Simulation summary

Li3PSe4 [I-42m], (100)-oriented surface, 8.9 Å film; HSE; computed direct gap E_g,dir: 2.152 eV
delta-MoN [P63mc], P substituting for N (site 2 of 2), 1 in 16; GGA-PBEsol; average DOS within approximately ±0.4 eV of the Fermi level: 0.443 states/eV per atom
ε-Ti2N, (100)-oriented surface, 12.4 Å film; optB86b-vdW; WF: 3.49 eV
AlAsO4 [P3121]; r²SCAN; conduction-band effective mass: 0.52 m0